{"compound": "Ta₃Si₅Ge", "space_group": "C2", "method": "r2SCAN", "E_f [eV atom⁻¹]": -0.40}
{"compound": "Pt₃TeS₄Se", "system": "Se_S× (site 2 of 2) in a sheet, 36-atom cell", "method": "PBEsol", "remark": "doubtful", "EA [eV]": 3.97}
{"compound": "GaRuSr₂", "space_group": "R3m", "system": "Al_Ga, 14.3% Al", "method": "r2SCAN", "a [angstrom]": 4.282, "length of lattice vector c [angstrom]": 25.00, "average distance from the dopant site to its 3 nearest neighbors [angstrom]": 2.459, "volume change per atom [%]": 0.165}
{"compound": "GaNi₂AgF₈", "space_group": "Cmmm", "method": "WC", "highest spin moment of any atom [μ_B]": 1.667}
{"compound": "Y₃Sb", "space_group": "P1", "system": "Vac_Y× (14-fold site), 32-atom cell", "method": "HSE06", "DOS within ~0.4 eV of EF [states/eV per atom]": 0.963}
{"compound": "AuIr₂Si₂", "space_group": "I4/mmm", "method": "PET-OMAD-S (machine-learned potential)", "isotropic shear modulus μ (Hill approximation) [GPa]": 77.67, "isotropic Young's modulus in the Voigt–Reuss–Hill (VRH) scheme [GPa]": 206.7, "C11 [GPa]": 253.7, "C12 [GPa]": 206.9, "C13 [GPa]": 133.7, "C33 [GPa]": 381.4}
{"compound": "TcMnHg₂F₁₂", "space_group": "C2/m", "method": "LDA", "remark": "doubtful: it includes the strain energy of another functional's geometry", "E_f [eV atom⁻¹]": -2.15}
{"compound": "Zr₂HfS₃Se₃", "space_group": "R3", "method": "rev-vdW-DF2", "computed smallest valence-to-conduction band gap at the same k-point [eV]": 1.285}
{"compound": "tetragonal HfSrO₃", "system": "Te_Hf, 12.5% Te", "observed": "undoped HfSrO3 (cubic perovskite, Pm-3m): band gap = 6.1 eV", "method": "HSE06", "remark": "doubtful: the cell's symmetry or starting geometry may have kept it from a lower structure", "computed largest Eg near the Fermi energy [eV]": 3.324, "computed energy gap between occupied and unoccupied states [eV]": 3.324}
{"compound": "Pd₂CoGeSb₇", "space_group": "P1", "method": "PBEsol", "DOS within ~0.4 eV of EF [states/eV per atom]": 0.411}
{"compound": "Pt₇Sc", "space_group": "Fm-3m", "system": "Vac_Pt× (next to 10 Pt and 2 Sc), 32-atom cell", "method": "r2SCAN", "DOS within ~0.4 eV of EF [states/eV per atom]": 0.885}
{"compound": "InPd₁₂Y₃", "space_group": "P4/mmm", "system": "Sc_Y (site 2 of 2), 1 in 6", "method": "MACE-MPA-0 (machine-learned potential)", "substitution energy E_sub [eV]": 0.08}
{"compound": "Cu₃PtSr₂As₄", "space_group": "P-4m2", "system": "Pb_As (site 2 of 3), 6.25% Pb", "method": "PBEsol", "DOS within ~0.4 eV of EF [states/eV per atom]": 0.367}
{"compound": "ReZnF₆(11-20) surface", "space_group": "R-3", "system": "7.8 Å film", "method": "r2SCAN", "valence band maximum below the vacuum level [eV]": 6.49}
{"compound": "MoWSSe₃", "space_group": "P2/m", "system": "freestanding sheet, 2 layers", "method": "r2SCAN+D3(BJ)", "remark": "doubtful", "effective mass of electrons [mₑ]": 0.50}
{"compound": "Tl₃SeF(010) surface", "space_group": "P2₁/m", "system": "4.2 Å film", "method": "r2SCAN", "γ_surf [J m-2]": 0.13}
{"compound": "Ga₃Co₄Ta", "space_group": "I4/mmm", "method": "r2SCAN", "net spin moment [μB per atom]": 0.33}
{"compound": "SnNi₂La₂", "space_group": "P4/mbm", "system": "Vac_La×, 30-atom cell", "method": "PBEsol+DMFT", "largest paramagnetic-state d-shell local moment at long times [μ_B]": 0.110, "maximum short-time (τ = 0) d-shell moment [μ_B]": 1.004}
{"compound": "RuZrSi", "space_group": "Cc", "system": "Vac_Si× (next to 3 Ru and 6 Zr), 36-atom cell", "method": "AM05", "DOS within ~0.4 eV of EF [states/eV per atom]": 0.512}
{"compound": "AlGa₇N₅P₃", "space_group": "Pm", "system": "As_N (site 1 of 5), 1 in 10", "method": "HSE06", "substitution energy E_sub [eV]": 0.60}
{"compound": "U2Ni2In", "space_group": "P4/mbm", "method": "WC", "DOS within ~0.2 eV of EF [states/eV per atom]": 2.342, "spin polarisation in the vicinity of the Fermi level [%]": 68.89, "highest spin moment of any atom [μ_B]": 1.062}
{"compound": "Ni₄MnCr", "space_group": "Amm2", "method": "MACE-MPA-0 (machine-learned potential)", "elastic Debye temperature θD [K]": 433.7}
{"compound": "Sc₅SiTe₄", "space_group": "I4/m", "method": "r2SCAN+D3(BJ)-ATM", "remark": "doubtful: it includes the strain energy of another functional's geometry", "E_f [eV atom⁻¹]": -1.28}
{"compound": "SnAg₂Se₃(010) surface", "space_group": "Imm2", "system": "12.6 Å film", "method": "PBEsol", "valence band maximum below the vacuum level [eV]": 4.93}